{"formula": "tetragonal V₃Mg₄NaO₁₂", "sg": "I4̄2d, No. 122", "xc": "r2SCAN shifted to the HSE06 gap", "E_onset (direct absorption, α = 1/μm) [eV]": 5.04, "computed onset energy in excess of the band gap Eg [eV]": 0.07, "E_onset (direct absorption, α = 10/μm) [eV]": 5.18, "α_dir(589 nm) [per μm]": 0.00, "theoretical maximum power conversion efficiency of a 0.5 μm thick solar cell from direct absorption [%]": 0.0}
{"formula": "monoclinic Cm(HF)(BF₄)₂F", "sg": "P2₁/m, No. 11", "xc": "r2SCAN shifted to the HSE06 gap", "E_onset (direct absorption, α = 1/μm) [eV]": 7.95, "computed onset energy in excess of the band gap Eg [eV]": 0.03, "E_onset (direct absorption, α = 10/μm) [eV]": 8.16, "α_dir(589 nm) [per μm]": 0.00, "theoretical maximum power conversion efficiency of a 0.5 μm thick solar cell from direct absorption [%]": 0.0}
{"formula": "tetragonal Cs₂CeAs₂O₈", "sg": "I4₁/amd, No. 141", "xc": "r2SCAN shifted to the HSE06 gap", "E_onset (direct absorption, α = 1/μm) [eV]": 3.09, "computed onset energy in excess of the band gap Eg [eV]": 0.03, "E_onset (direct absorption, α = 10/μm) [eV]": 3.19, "α_dir(589 nm) [per μm]": 0.00, "theoretical maximum power conversion efficiency of a 0.5 μm thick solar cell from direct absorption [%]": 3.7}
{"formula": "orthorhombic NbSm₃O₄S₃", "sg": "Pna2₁, No. 33", "xc": "r2SCAN shifted to the HSE06 gap", "remark": "4f levels left out", "E_onset (direct absorption, α = 1/μm) [eV]": 3.58, "computed onset energy in excess of the band gap Eg [eV]": 0.07, "E_onset (direct absorption, α = 10/μm) [eV]": 3.68, "α_dir(589 nm) [per μm]": 0.00, "theoretical maximum power conversion efficiency of a 0.5 μm thick solar cell from direct absorption [%]": 1.0}
{"formula": "Ba2TeI2", "sg": "P-3m1", "xc": "r2SCAN+rVV10 shifted to the HSE06 gap", "E_onset (direct absorption, α = 1/μm) [eV]": 3.63, "computed onset energy in excess of the band gap Eg [eV]": 0.31, "E_onset (direct absorption, α = 10/μm) [eV]": 3.78, "α_dir(589 nm) [per μm]": 0.00, "theoretical maximum power conversion efficiency of a 0.5 μm thick solar cell from direct absorption [%]": 0.7}
{"formula": "Ba4SrCl10", "sg": "I4/m", "xc": "r2SCAN+rVV10 shifted to the HSE06 gap", "E_onset (direct absorption, α = 1/μm) [eV]": 7.11, "computed onset energy in excess of the band gap Eg [eV]": 0.32, "E_onset (direct absorption, α = 10/μm) [eV]": 7.45, "α_dir(589 nm) [per μm]": 0.00, "theoretical maximum power conversion efficiency of a 0.5 μm thick solar cell from direct absorption [%]": 0.0}
{"formula": "monoclinic KS₃", "sg": "P2₁/c, No. 14", "xc": "r2SCAN+rVV10 shifted to the HSE06 gap", "E_onset (direct absorption, α = 1/μm) [eV]": 2.77, "computed onset energy in excess of the band gap Eg [eV]": 0.21, "E_onset (direct absorption, α = 10/μm) [eV]": 2.88, "α_dir(589 nm) [per μm]": 0.00, "theoretical maximum power conversion efficiency of a 0.5 μm thick solar cell from direct absorption [%]": 7.0}
{"formula": "rhombohedral TlCsIBr", "sg": "R3m, No. 160", "xc": "r2SCAN shifted to the HSE06 gap + SOC", "E_onset (direct absorption, α = 1/μm) [eV]": 3.63, "computed onset energy in excess of the band gap Eg [eV]": 0.12, "E_onset (direct absorption, α = 10/μm) [eV]": 4.14, "α_dir(589 nm) [per μm]": 0.00, "theoretical maximum power conversion efficiency of a 0.5 μm thick solar cell from direct absorption [%]": 0.8}
{"formula": "tetragonal AuCs₂F₄", "sg": "P4/mmm, No. 123", "xc": "r2SCAN shifted to the HSE06 gap", "E_onset (direct absorption, α = 1/μm) [eV]": 2.94, "computed onset energy in excess of the band gap Eg [eV]": 0.04, "E_onset (direct absorption, α = 10/μm) [eV]": 6.05, "α_dir(589 nm) [per μm]": 0.00, "theoretical maximum power conversion efficiency of a 0.5 μm thick solar cell from direct absorption [%]": 0.7}
{"formula": "rhombohedral AcNa₂RbBr₆", "sg": "R3, No. 146", "xc": "r2SCAN+rVV10 shifted to the HSE06 gap", "E_onset (direct absorption, α = 1/μm) [eV]": 5.64, "computed onset energy in excess of the band gap Eg [eV]": 0.05, "E_onset (direct absorption, α = 10/μm) [eV]": 6.16, "α_dir(589 nm) [per μm]": 0.00, "theoretical maximum power conversion efficiency of a 0.5 μm thick solar cell from direct absorption [%]": 0.0}
{"formula": "orthorhombic K₅AsO₄F₂", "sg": "Amm2, No. 38", "xc": "r2SCAN shifted to the HSE06 gap", "E_onset (direct absorption, α = 1/μm) [eV]": 6.07, "computed onset energy in excess of the band gap Eg [eV]": 0.69, "E_onset (direct absorption, α = 10/μm) [eV]": 6.72, "α_dir(589 nm) [per μm]": 0.00, "theoretical maximum power conversion efficiency of a 0.5 μm thick solar cell from direct absorption [%]": 0.0}
{"formula": "C19H13N5O2", "sg": "Cc", "xc": "r2SCAN+rVV10 shifted to the HSE06 gap", "E_onset (direct absorption, α = 1/μm) [eV]": 4.55, "computed onset energy in excess of the band gap Eg [eV]": 0.02, "E_onset (direct absorption, α = 10/μm) [eV]": 4.64, "α_dir(589 nm) [per μm]": 0.00, "theoretical maximum power conversion efficiency of a 0.5 μm thick solar cell from direct absorption [%]": 0.0}
{"formula": "triclinic CuCdCl₄·4H₂O", "sg": "P1̄, No. 2", "xc": "r2SCAN+rVV10 shifted to the HSE06 gap", "E_onset (direct absorption, α = 1/μm) [eV]": 3.80, "computed onset energy in excess of the band gap Eg [eV]": 0.23, "E_onset (direct absorption, α = 10/μm) [eV]": 4.89, "α_dir(589 nm) [per μm]": 0.00, "theoretical maximum power conversion efficiency of a 0.5 μm thick solar cell from direct absorption [%]": 0.5}
{"formula": "orthorhombic GaInBa₂O₅", "sg": "Imma, No. 74", "xc": "r2SCAN shifted to the HSE06 gap", "E_onset (direct absorption, α = 1/μm) [eV]": 3.75, "computed onset energy in excess of the band gap Eg [eV]": 0.84, "E_onset (direct absorption, α = 10/μm) [eV]": 4.84, "α_dir(589 nm) [per μm]": 0.00, "theoretical maximum power conversion efficiency of a 0.5 μm thick solar cell from direct absorption [%]": 0.3}
{"formula": "rhombohedral Sr₄N₂IBr", "sg": "R3̄m, No. 166", "xc": "r2SCAN+rVV10 shifted to the HSE06 gap", "E_onset (direct absorption, α = 1/μm) [eV]": 2.91, "computed onset energy in excess of the band gap Eg [eV]": 0.03, "E_onset (direct absorption, α = 10/μm) [eV]": 3.62, "α_dir(589 nm) [per μm]": 0.00, "theoretical maximum power conversion efficiency of a 0.5 μm thick solar cell from direct absorption [%]": 5.6}
{"formula": "triclinic C₁₁H₁₁CuNO₇", "sg": "P1̄, No. 2", "xc": "r2SCAN+rVV10 shifted to the HSE06 gap", "E_onset (direct absorption, α = 1/μm) [eV]": 3.55, "computed onset energy in excess of the band gap Eg [eV]": 0.18, "E_onset (direct absorption, α = 10/μm) [eV]": 4.26, "α_dir(589 nm) [per μm]": 0.00, "theoretical maximum power conversion efficiency of a 0.5 μm thick solar cell from direct absorption [%]": 0.9}
{"formula": "triclinic FeMnBi₂O₆", "sg": "P1, No. 1", "xc": "r2SCAN+U shifted to the HSE06 gap", "E_onset (direct absorption, α = 1/μm) [eV]": 2.93, "computed onset energy in excess of the band gap Eg [eV]": 0.22, "E_onset (direct absorption, α = 10/μm) [eV]": 3.48, "α_dir(589 nm) [per μm]": 0.00, "theoretical maximum power conversion efficiency of a 0.5 μm thick solar cell from direct absorption [%]": 4.6}
{"formula": "Rb2Nd2NpS6", "sg": "C2/m", "xc": "r2SCAN+rVV10 shifted to the HSE06 gap", "remark": "4f levels left out", "E_onset (direct absorption, α = 1/μm) [eV]": 3.13, "computed onset energy in excess of the band gap Eg [eV]": 0.19, "E_onset (direct absorption, α = 10/μm) [eV]": 3.90, "α_dir(589 nm) [per μm]": 0.00, "theoretical maximum power conversion efficiency of a 0.5 μm thick solar cell from direct absorption [%]": 2.3}
{"formula": "hexagonal CdBiAgF₆", "sg": "P6̄, No. 174", "xc": "r2SCAN shifted to the HSE06 gap", "E_onset (direct absorption, α = 1/μm) [eV]": 5.18, "computed onset energy in excess of the band gap Eg [eV]": 0.23, "E_onset (direct absorption, α = 10/μm) [eV]": 6.39, "α_dir(589 nm) [per μm]": 0.00, "theoretical maximum power conversion efficiency of a 0.5 μm thick solar cell from direct absorption [%]": 0.0}
{"formula": "hexagonal VFrCl₃", "sg": "P6₃/mmc, No. 194", "xc": "r2SCAN+U+rVV10 shifted to the HSE06 gap", "E_onset (direct absorption, α = 1/μm) [eV]": 4.57, "computed onset energy in excess of the band gap Eg [eV]": 0.20, "E_onset (direct absorption, α = 10/μm) [eV]": 5.31, "α_dir(589 nm) [per μm]": 0.00, "theoretical maximum power conversion efficiency of a 0.5 μm thick solar cell from direct absorption [%]": 0.0}
{"formula": "monoclinic RbErSeO₃Cl₂", "sg": "P2₁/c, No. 14", "xc": "r2SCAN shifted to the HSE06 gap", "remark": "4f levels left out", "E_onset (direct absorption, α = 1/μm) [eV]": 6.02, "computed onset energy in excess of the band gap Eg [eV]": 0.06, "E_onset (direct absorption, α = 10/μm) [eV]": 6.44, "α_dir(589 nm) [per μm]": 0.00, "theoretical maximum power conversion efficiency of a 0.5 μm thick solar cell from direct absorption [%]": 0.0}
{"formula": "orthorhombic Cd₂Rb₃Cl₄F₃", "sg": "Imm2, No. 44", "xc": "r2SCAN+rVV10 shifted to the HSE06 gap", "E_onset (direct absorption, α = 1/μm) [eV]": 5.45, "computed onset energy in excess of the band gap Eg [eV]": 0.65, "E_onset (direct absorption, α = 10/μm) [eV]": 6.43, "α_dir(589 nm) [per μm]": 0.00, "theoretical maximum power conversion efficiency of a 0.5 μm thick solar cell from direct absorption [%]": 0.0}
{"formula": "monoclinic Ti₂Ga₂La₈O₁₉", "sg": "Pm, No. 6", "xc": "r2SCAN shifted to the HSE06 gap", "E_onset (direct absorption, α = 1/μm) [eV]": 4.24, "computed onset energy in excess of the band gap Eg [eV]": 0.29, "E_onset (direct absorption, α = 10/μm) [eV]": 5.21, "α_dir(589 nm) [per μm]": 0.00, "theoretical maximum power conversion efficiency of a 0.5 μm thick solar cell from direct absorption [%]": 0.0}
{"formula": "monoclinic K₆H₃ClF₂", "sg": "C2/m, No. 12", "xc": "r2SCAN shifted to the HSE06 gap", "E_onset (direct absorption, α = 1/μm) [eV]": 5.36, "computed onset energy in excess of the band gap Eg [eV]": 0.73, "E_onset (direct absorption, α = 10/μm) [eV]": 5.49, "α_dir(589 nm) [per μm]": 0.00, "theoretical maximum power conversion efficiency of a 0.5 μm thick solar cell from direct absorption [%]": 0.0}